r2SCAN on r2SCAN+rVV10 geometries run on a-Si:H (10% H, H12Si108 cell), reaction Si-H + NH3 → Si-NH2 + H2 of one molecule with one Si-H bond, minimum over the sampled bonds of this type (remark: barely checked against measurements; a learned potential made the glass; some cells of the glass have a lower form; probably about 0.2 eV too low, to judge by coupled cluster on molecules) finished: E_TS (vs. free gas + empty glass) = 0.98 eV
rev-vdW-DF2//r2SCAN+rVV10 run on Ge(100)-(2×1) slab fully Br-capped at the dimers, one Br per dimer atom, etch step (*Ge)2(*GeBr)GeBr + Br(g) → Ge-Br-Ge, with the radical bridging the two atoms whose bond has parted (Br• breaking the Ge-Ge dimer bond), 1.28 nm² surface cell (remark: r2SCAN+rVV10 missed its lab check on barriers; a barrierless path may exist; semilocal DFT tends to lower or remove radicals' barriers; the saddle may be that of another motion; without the halogen atom's spin-orbit coupling) finished: E_TS relative to the separated reactants = -0.38 eV